crystal, space group, functional, result
Ta₆Zn₇, R3̄m, DFT (r2SCAN), first moment of the normalized tantalum partial phonon density of states 129 cm⁻¹; first moment of the normalized zinc partial phonon density of states 185 cm⁻¹
DyTaO₄ (dysprosium tantalate), C2/c, DFT (r2SCAN), first moment of the normalized dysprosium partial phonon density of states 140 cm⁻¹; first moment of the normalized tantalum partial phonon density of states 186 cm⁻¹; first moment of the normalized oxygen partial phonon density of states 462 cm⁻¹
SrCl₂·2H₂O, C2/c, r²SCAN+rVV10, first moment of the normalized strontium partial phonon density of states 114 cm⁻¹; first moment of the normalized oxygen partial phonon density of states 390 cm⁻¹; first moment of the normalized hydrogen partial phonon density of states 1646 cm⁻¹; first moment of the normalized chlorine partial phonon density of states 148 cm⁻¹
Ba2MnZn2As2O2, I4/mmm, DFT (r2SCAN), first moment of the normalized barium partial phonon density of states 101 cm⁻¹; first moment of the normalized manganese partial phonon density of states 181 cm⁻¹; first moment of the normalized zinc partial phonon density of states 128 cm⁻¹; first moment of the normalized arsenic partial phonon density of states 151 cm⁻¹; first moment of the normalized oxygen partial phonon density of states 291 cm⁻¹